First-principles data

We ran HSE06@PBE on In$_{2}$SSe$_{2}$ [Cm] and found that its calculated bandgap is 1.2 eV.